MoFeGaC (P-3m1, #164) | r2SCAN+SOC | mean density of states in a window of roughly ±0.2 eV centred on EF 0.556 states/eV per atom | highest spin magnetic moment among all atomic sites 1.518 μB | maximum magnitude of the site-projected orbital moment 0.015 μB